First-principles data

Compound; Space group; Theory; Remark; Net moment [μB/atom]
InRh3Sc2; P-3m1; PBEsol; -; 0.0
Cl5Nb; C2/m; r2SCAN+rVV10; -; 0.0
NaCu2S2; Pnnm; rev-vdW-DF2; -; 0.0
Na5O4Y; Immm; r2SCAN; -; 0.0
ThSi2; I41/amd; r2SCAN; -; 0.0
Zr2CP; P63/mmc; r2SCAN; -; 0.0
CdCu2Y2; P4/mbm; r2SCAN; -; 0.1
AsCuILa; P-3m1; r2SCAN; -; 0.0
F3K; I4/mcm; HSE06; -; 0.0
BaK3SbTe; Pmma; r2SCAN+rVV10; -; 0.0
PoSnTh2; R-3m; r2SCAN; -; 0.0
INbO2; P4mm; r2SCAN+rVV10; -; 0.0
NbPSe; Immm; r2SCAN+rVV10; -; 0.0
Cl6F2NbW; Imm2; r2SCAN+rVV10; -; 0.0
AgGeInS4; I-4; r2SCAN; -; 0.0
Br5Ge2I2Rb3; Fmm2; r2SCAN+rVV10; -; 0.0
Au4K3Zn5; R3m; r2SCAN+rVV10; -; 0.0
Ga2I4Sr; C2/m; r2SCAN+rVV10; -; 0.0
BaGa2O8Si2; C2/c; r2SCAN; -; 0.0
CuAu-type CuGaS2; -; r2SCAN; -; 0.0
ordered Cs0.5RbLi1.5Sb; R-3m; r2SCAN; -; 0.0
Cs2PdCl4; P4/mmm; r2SCAN+rVV10; -; 0.0
I6MnPt; R-3; r2SCAN+U; -; 0.0
HInZr3; Pm-3m; r2SCAN; -; 0.0
AsTi3; Pm-3n; PBEsol; -; 0.0
ReGa3; P42/mnm; r2SCAN; -; 0.0
CaMn2Pt3; P6/mmm; r2SCAN; -; 0.0
TbRe2SiC; Cmcm; r2SCAN; 4f moments left out; 0.0
B2Lu2N; R-3m; r2SCAN; -; 0.0
CuI3; Cm; r2SCAN+rVV10; -; 0.0
Mo2O6Pb; P4/mmm; r2SCAN; -; 0.0
InNY3; Pm-3m; r2SCAN; -; 0.0